Computed values

- β-Si₃N₄(0001) with NH₂ and NH coverages of 6.0 and 6.0 nm⁻², etch step (*N)2(*NH)Si(OH) + HF(g) + H2O(g) → (*N)2SiF(OH)···*NH2 + H2O(g) (HF adding across the Si-N back bond (to *NH), with H2O as the proton's relay), 1.50 nm² cell: HSE06-D3(BJ)//r²SCAN+rVV10 with a ωB97M-V cluster correction (remark: not checked against measurements) coadsorption energy E_coads of both reactant molecules (negative = bound) -1.17 eV, E_rxn (non-interacting products minus non-interacting reactants) 0.70 eV, reaction energy before product desorption (relative to isolated reactants) 0.03 eV
- OH-functionalized amorphous SiO₂ at 4.1 OH/nm², etch step (*O)2Si(OH)2 + H2O(g) + NH3(g) → (*O)Si(OH)3 + *OH + NH3(g) (H2O breaking the Si-O back bond, with NH3 as the proton's relay; once the site has reacted with 1 H2O), at the Si that starts bonded to O at 1.61, O at 1.63, O at 1.63 and O at 1.63 Å, whose 1.63 Å bond breaks, 1.45 nm² cell: HSE06-D3(BJ)//r²SCAN+rVV10 with a CCSD(T) cluster correction (remark: not checked against measurements; one patch of a glass that a learned potential made; one site of one small amorphous model; the surface is metastable, as it has a lower form) coadsorption energy E_coads of both reactant molecules (negative = bound) -1.51 eV, E_rxn (non-interacting products minus non-interacting reactants) -0.12 eV, reaction energy before product desorption (relative to isolated reactants) -0.60 eV, energy required to desorb the volatile reaction product 0.48 eV
- hydrogen-terminated germanium (111) with one Ge-H bond per top-layer atom, etch step (*Ge)3GeH + H2O(g) + NH3(g) → (*Ge)3Ge(OH) + H2(g) + NH3(g) (H2O replacing H, with NH3 as the proton's relay), 1.25 nm² cell: rev-vdW-DF2//r²SCAN+rVV10 (remark: not checked against measurements) coadsorption energy E_coads of both reactant molecules (negative = bound) -0.54 eV, E_rxn (non-interacting products minus non-interacting reactants) -0.05 eV, reaction energy before product desorption (relative to isolated reactants) -0.33 eV, E(both gaseous products desorbed) − E(both adsorbed) 0.28 eV
- Si(111), with one H on each top Si atom, etch step (*Si)SiHF2 + HF(g) + H2O(g) → *SiH + H2O(g) + SiHF3(g) (HF breaking the last Si-Si back bond, with H2O as the proton's relay), 1.15 nm² cell: ωB97M-V//r²SCAN+rVV10 (remark: not checked against measurements) coadsorption energy of the two molecules before reaction (negative = bound) -0.79 eV, energy of the separated products relative to the separated reactants -1.44 eV, ΔE from separated reactants to adsorbed products, prior to desorption -1.80 eV, E_des,total (both gaseous products) 0.36 eV
- (2×1) Si₀.₅Ge₀.₅(100) with one hydrogen atom chemisorbed on each atom of the surface dimers, etch step (*GeH)(*Si)2SiF + HF(g) + H2O(g) → (*GeH)(*Si)SiF2 + *SiH + H2O(g) (HF breaking the Si-Si back bond, with H2O as the proton's relay), at the Si that starts bonded to F at 1.62, Si at 2.35, Si at 2.36 and Ge at 2.46 Å, whose 2.36 Å bond breaks, 1.22 nm² cell: HSE06-D3(BJ)//r²SCAN+rVV10 with a ωB97M-V cluster correction (remark: not checked against measurements; one random arrangement of the alloy) coadsorption energy E_coads of both reactant molecules (negative = bound) -0.82 eV, E_rxn (non-interacting products minus non-interacting reactants) -0.98 eV, reaction energy before product desorption (relative to isolated reactants) -1.31 eV, energy required to desorb the volatile reaction product 0.32 eV